{"compound": "Al_Hf substitutional defect in the TaC(001)/m-HfO2(001)/TaC(001) heterostructure", "system": "in m-HfO2, 8.7 Å from the outermost atomic plane of the electrode at interface 1, coordinated by 7 O, 7.5×10¹³ cm⁻²", "method": "HSE06", "remark": "one site in one model; a hybrid's energy for a metal is a doubtful reference; not checked against measurements", "ΔEf at the electrode EF, fcc Al and hcp Hf as chemical-potential references [eV]": 1.69}
{"compound": "gas-phase reaction MoO2(NMe2)2 → MoO2H(NMe2) + MeN=CH2", "method": "ωB97M-V//PBE0-D3(BJ)", "remark": "not checked against measurements", "ΔH‡_298K for a single step [kJ mol⁻¹]": 199.5, "Δ‡G (one step, 298 K, 1 bar) [kJ mol⁻¹]": 201, "Δ‡G (one step, 500 K, 1 bar) [kJ mol⁻¹]": 202, "Δ‡G (one step, 700 K, 1 bar) [kJ mol⁻¹]": 203}
{"compound": "amorphous InGaZnO_x (In/Ga/Zn molar ratio 5/1/6)", "system": "In atom (bonded to 5 O at 2.03 to 2.26 Å), undefected host, quenched structure no. 3", "method": "LAK on r2SCAN geometries", "remark": "such values missed their lab check, which had only other elements; a learned potential made the glass", "C_Q (e²qQ/h) of ¹¹⁵In [MHz]": 280}
{"compound": "H on the O sublattice at the 180° domain boundary on (010) in polar orthorhombic Hf0.5Zr0.5O2 (Pca2_1, No. 29)", "system": "with the tetragonal pattern reversed and the polar layers in register, which is locally Pbca, cations ordered in planes that alternate along c, charge +1, defect at (0.25, 0.25, 0.25) of the non-polar parent's cell, 4-fold O site, one defect per 53 Å² of wall", "method": "r2SCAN+rVV10", "remark": "not checked against measurements; uncorrected for its images' field, which can attract the wall", "defect–domain-wall binding energy (positive = attractive) [eV]": -0.005, "absolute energy difference between the two domains [eV]": 0.004}
{"compound": "surface step SiHCl2(ads) → SiCl2(ads) + H(ads) on CsCl-structured RuSi(110) with mixed Ru/Si termination", "method": "optB88-vdW//rev-vdW-DF2", "remark": "not checked against measurements", "ΔrE for separately adsorbed species [eV]": 0.14}
{"compound": "clean Si(001)-(2×1) surface with one Ga substituted just below the reaction site", "system": "reaction AsH3(g) → AsH2* + H* (dissociative adsorption) at the two atoms of one dimer (bare Si and bare Si), 2.36 nm² simulation cell", "method": "HSE06-D3(BJ)//r2SCAN+rVV10", "remark": "r2SCAN+rVV10 missed its lab check on barriers", "ETS relative to separated reactants [eV]": -0.50, "energy barrier of the reverse step [eV]": 2.02}
{"compound": "adsorbate-free Ir(111)", "system": "O atom (bonded to Ru) of intact adsorbed RuO4, surface coverage 0.98 nm⁻²", "method": "r2SCAN ΔSCF on r2SCAN+rVV10 geometries", "remark": "its lab check passed, but had no case like this; at best metastable, as a reacted form is lower", "binding energy Eb of the oxygen 1s level with respect to the Fermi energy after calibration to one experimental line [eV]": 529.11}
{"compound": "gas-phase dissociative electron attachment e⁻ + TiCl3(SMe) → TiCl2(SMe)⁻ + Cl", "method": "PBE0-D3(BJ)//ωB97X-D3(BJ)", "remark": "not checked against measurements", "minimum energy thermochemically required for the reaction at 0 K [eV]": 2.15}
{"compound": "adsorbed N(CH3)3 on Co(0001)", "method": "r2SCAN+rVV10//rev-vdW-DF2", "remark": "the same calculation in rev-vdW-DF2 missed its lab check on binding energies", "ΔG_ads (harmonic approximation, 200 °C, 10 Pa) [eV]": 0.07, "ΔG_ads (harmonic approximation, 300 °C, 10 Pa) [eV]": 0.32, "ΔG_ads (harmonic approximation, 400 °C, 10 Pa) [eV]": 0.57}
{"compound": "gas-phase dissociative electron attachment e⁻ + Te(iPr)Cl → TeCl + iPr⁻", "method": "CCSD(T)//ωB97X-D3(BJ)", "remark": "not checked against measurements", "minimum energy thermochemically required for the reaction at 0 K [eV]": 2.36}
{"compound": "hydroxylated bixbyite In2O3(111) surface with a bridging OH density of 3.4 nm⁻²", "system": "reaction O-H* + In(NMe2)3 → O-In(NMe2)2* + HNMe2 (first ligand exchange), 1.78 nm² simulation cell", "method": "r2SCAN+rVV10", "remark": "the path is probably at a poor site", "zero-point vibrational contribution to the energy of reaction, from isolated reactants to isolated products [eV]": 0.04}
{"compound": "W in hcp Ru at the symmetric tilt grain boundary with boundary plane (10-12) and rotation axis [1-210]", "system": "energetically preferred site, 0.69 nm² of boundary area per solute atom", "method": "r2SCAN", "nearest Ru neighbour distance from the W solute [Å]": 2.59, "Bader charge of the W solute [e]": 0.88, "V_Voronoi of the W solute [Å^3]": 14.9}
{"compound": "low-density a-InGaZnO4 model with ρ = 5.53 g·cm⁻³", "system": "O atom (bonded to 3 In and 1 Zn; to 3 In without the defect; 3.90 Å from the defect) at interstitial H (charge +1; as a hydroxyl; nearest metals Zn at 2.4 Å, Zn at 2.5 Å, Zn at 2.7 Å, In at 3.1 Å and Ga at 3.4 Å)", "method": "r2SCAN", "remark": "such values missed their lab check; a learned potential made the glass; includes a lasting rearrangement of the glass", "nuclear quadrupole coupling constant C_Q of ¹⁷O [MHz]": 2.40, "electric field gradient asymmetry parameter": 0.66}
{"compound": "transition state 1 in the aqueous-phase Si–Sn scission of the SiGeSn model cluster Si(OH)3-SnH3 by HF", "system": "3 further explicit waters, etchant at 1 mol/L, associative path; at this point: Si-F forms and H transfer", "method": "B3LYP-D4/C-PCM", "internuclear distance of the scissile Si–Sn bond to the leaving group [Å]": 2.568, "modulus of the imaginary frequency ωi [cm^-1]": 158, "forming Si–F bond distance [Å]": 2.193, "∠(forming bond, bond to LG) [°]": 79}
{"compound": "amorphous In-Ga-Zn oxide (In:Ga:Zn = 10:1:1)", "system": "O atom (bonded to 3 In and 1 Zn; 3.55 Å from the defect) at an O vacancy holding two H (charge +2; as one H on metal and a hydroxyl; the missing O was bonded to 2 In, 1 Ga and 1 Zn; nearest metals In at 2.1 Å, Zn at 2.2 Å, In at 2.2 Å, Ga at 2.4 Å and Ga at 3.7 Å)", "method": "r2SCAN", "remark": "such values missed their lab check; a learned potential made the glass", "nuclear quadrupole coupling constant C_Q of ¹⁷O [MHz]": 2.72, "electric field gradient asymmetry parameter": 0.65}
{"compound": "elementary step Mo((CH3)3CN)(ads) → Mo(ads) + (CH3)3CN(ads) on the Mo(110) surface", "method": "optB88-vdW//rev-vdW-DF2", "remark": "this method puts whole depositions too far uphill; a bond is so stretched that an adsorbate may be little more than its pieces; a ligand is bound by another atom than usual", "ΔrE for separately adsorbed species [eV]": -0.13}
{"compound": "CF2Br + H⁻ channel of DEA to gaseous CHF2Br", "method": "CCSD(T)//ωB97X-D3(BJ)", "remark": "not checked against measurements", "minimum energy thermochemically required for the reaction at 0 K [eV]": 3.56}
{"compound": "LiTl", "space_group": "Pm-3m", "system": "DFT-r2SCAN optimised crystal structure", "method": "r2SCAN + Boltzmann transport with a constant relaxation time", "remark": "this method missed its lab check on Hall coefficients for a constant mean free path", "ordinary Hall coefficient for ωcτ ≪ 1 at 295 K (RH < 0 for electrons) [×10⁻¹⁰ m³/C]": -0.018}
{"compound": "reaction MoCl2* + H* → MoCl* + HCl* on Mo/Si-terminated tetragonal MoSi2(110)", "method": "r2SCAN+rVV10//rev-vdW-DF2", "remark": "the same calculation in rev-vdW-DF2 missed its lab check", "barrier height from the separately adsorbed reactants [eV]": 2.08}
{"compound": "SF4/anatase-TiO2(101), clean surface", "system": "coverage 0.86 per nm², reacted: split into SF3 (on O) and F (on Ti), 1 S-F bond opened", "method": "r2SCAN+rVV10", "closest bonding distance of adsorbate F to surface Ti [Å]": 1.80, "closest bonding distance of adsorbate S to surface O [Å]": 1.75}
{"compound": "crystalline Mg(C7H17N)(C5H5)2 (C7H17N SMILES: CC(C)C(N)C(C)C)", "system": "molecular crystal, space group C2/c, Z = 4 in the primitive cell", "method": "rev-vdW-DF2", "remark": "this method missed its lab check on differences between like compounds; this functional's sublimation energies depend on the pseudopotentials", "static energy of sublimation ΔE_sub, phonons and molecular vibrations excluded [kJ mol⁻¹]": 133.0, "molar enthalpy of sublimation at T = 298 K, taken as the electronic sublimation energy minus 2RT [kJ mol⁻¹]": 128.0, "cohesive energy of the crystal relative to unrelaxed molecules [kJ mol⁻¹]": 141.6, "molecular relaxation energy (gas-phase minimum minus isolated molecule at its crystal geometry) [kJ mol⁻¹]": -8.6}
{"compound": "aqueous conversion of [Al(C4H4O6)(H2O)4]⁺ (octahedral, singlet, ligand bound by 1 alcohol O and 1 carboxyl O, protonated at alcohol O and carboxyl O) to [Al(C4H4O6)(H2O)5]⁺ (octahedral, singlet, ligand bound by 1 carboxyl O, protonated at alcohol O ×2)", "system": "balanced by liquid water; ligand, in any protonation state: L-tartrate", "method": "ωB97M-V/SMD//B3LYP-D4 with 12 explicit outer waters and a learned potential's vibrations", "remark": "not checked against measurements; unsure by about 10 kJ/mol", "Gibbs energy change under standard-state conditions at 25 °C [kJ mol⁻¹]": 3.0}
{"compound": "hafnon (hafnium orthosilicate)", "system": "aluminum replacing silicon, most stable geometry for each charge state", "method": "HSE06", "remark": "not checked against measurements", "formation energy relative to the unstrained crystal at -1.5% hydrostatic volume strain, charge -1, Fermi energy at the valence band edge [meV]": 112, "formation energy relative to the unstrained crystal at +1.5% hydrostatic volume strain, charge -1, Fermi energy at the valence band edge [meV]": -113, "change in defect formation energy at -2% biaxial strain in the (001) plane for charge state -1, with the Fermi level at the VBM [meV]": 86, "change in defect formation energy at +2% biaxial strain in the (001) plane for charge state -1, with the Fermi level at the VBM [meV]": -78, "ΔEf (q = -1, EF = E_VBM) at -1% strain under uniaxial stress along [100] [meV]": 18, "ΔEf (q = -1, EF = E_VBM) at +1% strain under uniaxial stress along [100] [meV]": -19}
{"compound": "Si–N bond cleavage by aqueous HF2⁻ in the silicon nitride cluster model Si(OH)3-NH2", "system": "extra explicit waters: 3, etchant: 1 M, mechanism: associative", "method": "r2SCAN-D4/SMD//B3LYP-D4", "remark": "this method missed its lab check", "complexation free energy at 25 °C (reactant complex minus separated reactants) [kJ mol⁻¹]": -4.6, "ΔG‡(TS1) vs. separated reactants (Si–F formation, 25 °C) [kJ mol⁻¹]": 16.8, "ΔG(separated reactants → intermediate adduct) at 25 °C [kJ mol⁻¹]": -41.1, "Gibbs energy of the Si–N cleavage transition state (TS2) at 25 °C measured from the reactants at infinite separation [kJ mol⁻¹]": -29.0, "ΔG of the product complex vs. separated reactants (25 °C) [kJ mol⁻¹]": -60.0}
{"compound": "wurtzite aluminium nitride", "space_group": "P63mc", "system": "beryllium replacing aluminum, most stable geometry for each charge state", "method": "DD-r2SCAN", "remark": "not checked against measurements", "defect relaxation volume in charge state -1 at EF = E_VBM [Å^3]": -3.8, "charge-state -1 relaxation volume, Fermi level pinned to the conduction band edge [Å^3]": -10.8, "rate of change of the formation energy with equibiaxial tensile strain in (001), charge -1, Fermi level at the top of the valence band [meV/%]": -29, "rate of change of formation energy with axial tensile strain, stress applied along [100] only, charge -1, electron chemical potential at the valence band maximum [meV/%]": -10}
{"compound": "TaN", "space_group": "P-6m2", "system": "free-standing 0.43 nm diameter [2-1-10] nanowire, 4 atoms per repeat, as Ta2N2", "method": "PBEsol on rescaled r2SCAN geometries", "remark": "not checked against measurements", "per-atom excess energy E_exc vs. bulk (0 K) [eV/atom]": 2.204, "excess energy normalized by the nominal surface area at 0 K [J/m2]": 3.57}
{"compound": "an isolated pair of neutral O and F atoms", "system": "lowest electronic state found, classical scattering by the repulsive part of the potential, by centre-of-mass energy", "method": "scalar-relativistic LDA", "remark": "not checked against measurements; the basis may hold a barely bound electron too tightly", "diffusion cross-section Q⁽¹⁾ at E = 100 eV [Å²]": 1.30, "diffusion cross-section Q⁽¹⁾ at E = 300 eV [Å²]": 0.743, "diffusion cross-section Q⁽¹⁾ at E = 1000 eV [Å²]": 0.322, "diffusion cross-section Q⁽¹⁾ at E = 3000 eV [Å²]": 0.113}
{"compound": "an isolated pair of neutral Be and Os atoms", "system": "lowest electronic state found, relative to the separate atoms", "method": "scalar-relativistic ωB97M-V", "remark": "not checked against measurements; lacks spin-orbit coupling, which matters here", "two-body interaction energy at 1.3 Å separation [eV]": 8.008, "two-body interaction energy at 1.4 Å separation [eV]": 4.102, "two-body interaction energy at 1.5 Å separation [eV]": 1.627, "two-body interaction energy at 1.6 Å separation [eV]": 0.108, "two-body interaction energy at 1.8 Å separation [eV]": -1.181}
{"compound": "(103)-oriented twin boundary within monoclinic HfO2", "method": "r2SCAN", "remark": "not checked against measurements; a lower structure may exist; may depend on the cell's size", "grain boundary formation energy [J/m2]": 1.585, "boundary excess volume Vxs per unit area [Å]": 0.70}
{"compound": "thermal ALD of CuAl2 on Al-terminated θ-CuAl2(001) from [CuCl]3, then AlCl3, then H2", "system": "doses: 10 Pa for 2 s then 100 Pa for 10 s then 100 Pa for 10 s, with 5 s purges", "method": "a mean-field microkinetic model on RPBE//rev-vdW-DF2 (worse than guessing on published processes)", "remark": "this model missed its lab check; growth from the precursor alone may be false; saturation is unsure, as dense layers rebuild the surface; self-limited growth, off the film's composition", "net growth per cycle (GPC) of Al at 400 °C [atoms/nm²]": 0.00, "net growth per cycle (GPC) of Cu at 400 °C [atoms/nm²]": 1.4}
{"compound": "third transition state in the aqueous cleavage of the Si-O bond of SiF3-OSi(OH)F2 (a cluster model of SiO2) by HF with H3O⁺", "system": "3 further explicit waters, etchant at 1 mol/L, its parts already together, associative path; at this point: H transfer", "method": "ωB97M-V/SMD//B3LYP-D4", "Wiberg bond index of the Si–O bond to the leaving group": 0.43, "intrinsic atomic orbital partial charge on the central silicon atom [e]": 2.01, "net atomic charge of the leaving O from IAO population analysis [e]": -0.93}
{"compound": "AlBr3 adspecies on the Al termination of Al3Ta(110)", "method": "rev-vdW-DF2", "adsorption zero-point energy difference, adsorbed minus free state [eV]": 0.01, "total net Bader charge summed over the adsorbate atoms [e]": -1.01, "change in work function due to adsorption of one adsorbate per 1.4 nm² [eV]": 0.39, "ω_max of the adsorbate (harmonic) [cm^-1]": 318}